Calculated properties

Task: estimate the r2SCAN-D4//ωB97X-D3(BJ) result for the GeF$_3$(thf)⁻/GeF$_4$(thf) DEA channel (gas phase, F atom loss, product anion as loosely associated fragments) (thf: tetrahydrofuran) (remark: not checked against measurements).
Answer: thermochemical threshold energy at 0 K 1.78 eV

Task: estimate the ωB97M-V//ωB97X-D3(BJ) result for the gas-phase dissociative ionization e⁻ + ZrCl2(OiPr) → ZrCl2⁺ + OiPr + 2 e⁻ (remark: not checked against measurements).
Answer: thermochemical threshold energy at 0 K 12.54 eV

Task: estimate the r2SCAN-D4//ωB97X-D3(BJ) result for the gas-phase dissociative electron attachment e⁻ + RhMeF → RhF + CH3⁻ (remark: not checked against measurements; an electronic state is unsure).
Answer: thermochemical threshold energy at 0 K 2.40 eV

Task: estimate the CCSD(T)//ωB97X-D3(BJ) result for the gas-phase dissociative electron attachment e⁻ + GaMe2(OiPr) → GaMe(OiPr) + CH3⁻ (remark: not checked against measurements).
Answer: thermochemical threshold energy at 0 K 3.20 eV

Q: What does PBE0-D3(BJ)//ωB97X-D3(BJ) give for e + CBr → C+ + Br- + e (ion-pair production, gas phase) (remark: not checked against measurements)?
A: The thermochemical threshold energy at 0 K is 11.81 eV.

Task: estimate the r2SCAN-D4//ωB97X-D3(BJ) result for the gas-phase dissociative electron attachment e⁻ + 4-ClC6H4NH2 → C6H6N (SMILES Nc1cc[c]cc1) + Cl⁻ (parent molecule: 4-chloroaniline) (remark: not checked against measurements).
Answer: thermochemical threshold energy at 0 K 0.49 eV

Q: What does r2SCAN-D4//ωB97X-D3(BJ) give for OH⁻ formation from IrO$_2$(OH) by gas-phase DEA with loss of neutral IrO$_2$ (remark: not checked against measurements)?
A: The thermochemical threshold energy at 0 K is 2.26 eV.

Task: estimate the B2GP-PLYP-D3(BJ)//ωB97X-D3(BJ) result for the dissociative (e,2e) reaction of gas-phase C$_2$H$_2$ leading to neutral C$_2$H and the H⁺ ion (parent molecule: acetylene) (remark: this method's mean absolute error is over its lab check's limit).
Answer: thermochemical threshold energy at 0 K 19.32 eV

Task: estimate the PBE0-D3(BJ)//ωB97X-D3(BJ) result for the gas-phase dissociative ionization e⁻ + TaCl(NH2) → TaCl + NH2⁺ + 2 e⁻ (remark: not checked against measurements; a ground state's spin is unsure).
Answer: thermochemical threshold energy at 0 K 15.75 eV

Task: estimate the r2SCAN-D4//ωB97X-D3(BJ) result for the gas-phase dissociative electron attachment e⁻ + EtCOMe → CH3CH2C(O)CH2 + H⁻ (parent molecule: 2-butanone) (remark: not checked against measurements).
Answer: thermochemical threshold energy at 0 K 3.18 eV

Task: estimate the r2SCAN-D4//ωB97X-D3(BJ) result for the O-loss channel forming S(OH)⁻ in DEA to gaseous SO(OH) (remark: not checked against measurements).
Answer: thermochemical threshold energy at 0 K 3.68 eV

Task: estimate the CCSD(T)//ωB97X-D3(BJ) result for the gas-phase dissociative electron attachment e⁻ + GeMe3 → GeMe2⁻ + CH3 (remark: not checked against measurements).
Answer: thermochemical threshold energy at 0 K 1.52 eV

Q: What does PBE0-D3(BJ)//ωB97X-D3(BJ) give for the gas-phase dissociative electron attachment e⁻ + GeH2(NMe2) → GeH(NMe2)⁻ + H (remark: not checked against measurements)?
A: The thermochemical threshold energy at 0 K is 1.38 eV.

Q: What does B2GP-PLYP-D3(BJ)//ωB97X-D3(BJ) give for the gas-phase dissociative electron attachment e⁻ + SbH2(OiPr) → SbH2⁻ + OiPr (remark: not checked against measurements)?
A: The thermochemical threshold energy at 0 K is 1.57 eV.

Task: estimate the PBE0-D3(BJ)//ωB97X-D3(BJ) result for the dipolar dissociation (DD) channel e⁻ + IrH$_2$Cl → Cl⁻ + [IrH$_2$]⁺ + e⁻ (gas phase) (remark: not checked against measurements).
Answer: thermochemical threshold energy at 0 K 8.67 eV

Q: What does PBE0-D3(BJ)//ωB97X-D3(BJ) give for the gas-phase dissociative ionization e⁻ + AlH(NEt2) → AlH + NEt2⁺ (rearranged) + 2 e⁻ (remark: not checked against measurements)?
A: The thermochemical threshold energy at 0 K is 7.64 eV.

Q: What does ωB97M-V//ωB97X-D3(BJ) give for the reaction CH$_2$=CF(g) + e⁻ → C$_2$HF(g) + H⁻(g) (parent molecule: 1-fluorovinyl radical) (remark: not checked against measurements)?
A: The thermochemical threshold energy at 0 K is 1.39 eV.

Q: What does ωB97M-V//ωB97X-D3(BJ) give for the gas-phase dissociative electron attachment e⁻ + SeH(SMe) → SeH + SMe⁻ (remark: not checked against measurements)?
A: The thermochemical threshold energy at 0 K is 0.50 eV.

Q: What does r2SCAN-D4//ωB97X-D3(BJ) give for the F-loss channel forming SnF$_2$Cl⁻ in DEA to gaseous SnF$_3$Cl (remark: not checked against measurements)?
A: The thermochemical threshold energy at 0 K is 0.52 eV.

Q: What does ωB97M-V//ωB97X-D3(BJ) give for the gas-phase EI fragmentation NbF$_2$Cl$_2$ + e⁻ → [NbF$_2$Cl]⁺ + Cl + 2e⁻ (remark: not checked against measurements)?
A: The thermochemical threshold energy at 0 K is 12.44 eV.

Q: What does ωB97M-V//ωB97X-D3(BJ) give for the gas-phase dissociative ionization e⁻ + GaBr3(PMe3) → GaBr3 + PMe3⁺ + 2 e⁻ (remark: not checked against measurements)?
A: The thermochemical threshold energy at 0 K is 9.29 eV.

Q: What does B2GP-PLYP-D3(BJ)//ωB97X-D3(BJ) give for the gas-phase dissociative ionization e⁻ + AlH(iBu) → AlH + iBu⁺ (rearranged) + 2 e⁻ (remark: not checked against measurements)?
A: The thermochemical threshold energy at 0 K is 8.26 eV.

Q: What does B2GP-PLYP-D3(BJ)//ωB97X-D3(BJ) give for the gas-phase ion-pair formation e⁻ + SbMe2(NCO) → SbMe(NCO)⁺ + CH3⁻ + e⁻ (remark: not checked against measurements)?
A: The thermochemical threshold energy at 0 K is 10.25 eV.

Task: estimate the ωB97M-V//ωB97X-D3(BJ) result for the gas-phase dissociative ionization e⁻ + GaMe2Et → GaMe2⁺ + C2H5 + 2 e⁻ (remark: not checked against measurements).
Answer: thermochemical threshold energy at 0 K 8.89 eV

Task: estimate the r2SCAN-D4//ωB97X-D3(BJ) result for the gas-phase dissociative ionization e⁻ + OsBr → Os⁺ + Br + 2 e⁻ (remark: not checked against measurements; includes a large, rough spin-orbit shift).
Answer: thermochemical threshold energy at 0 K 11.64 eV

Task: estimate the B2GP-PLYP-D3(BJ)//ωB97X-D3(BJ) result for the gas-phase dissociative electron attachment e⁻ + SiF2(NHtBu) → SiF2⁻ + NHtBu (remark: not checked against measurements).
Answer: thermochemical threshold energy at 0 K 2.12 eV

Task: estimate the r2SCAN-D4//ωB97X-D3(BJ) result for the dissociative (e,2e) reaction of gas-phase IO$_2$ leading to neutral IO and the O⁺ ion (remark: not checked against measurements).
Answer: thermochemical threshold energy at 0 K 16.35 eV

Task: estimate the B2GP-PLYP-D3(BJ)//ωB97X-D3(BJ) result for the gas-phase dissociative electron attachment e⁻ + MoMe → Mo⁻ + CH3 (remark: not checked against measurements).
Answer: thermochemical threshold energy at 0 K 1.53 eV

Q: What does CCSD(T)//ωB97X-D3(BJ) give for the F-loss channel forming MoCl$_2$⁻ in DEA to gaseous MoFCl$_2$ (remark: not checked against measurements)?
A: The thermochemical threshold energy at 0 K is 2.76 eV.

Q: What does PBE0-D3(BJ)//ωB97X-D3(BJ) give for the gas-phase EI fragmentation CHF$_2$CHF + e⁻ → [C$_2$HF$_3$]⁺ + H + 2e⁻ (parent molecule: 1,2,2-trifluoroethyl radical) (remark: not checked against measurements)?
A: The thermochemical threshold energy at 0 K is 11.62 eV.

Q: What does B2GP-PLYP-D3(BJ)//ωB97X-D3(BJ) give for the gas-phase dissociative ionization e⁻ + SiH2(OMe2) → SiH(OMe2)⁺ + H + 2 e⁻ (remark: not checked against measurements)?
A: The thermochemical threshold energy at 0 K is 9.06 eV.

Q: What does ωB97M-V//ωB97X-D3(BJ) give for the gas-phase dissociative electron attachment e⁻ + MgH(iPr) → MgH⁻ + iPr (remark: not checked against measurements)?
A: The thermochemical threshold energy at 0 K is 1.38 eV.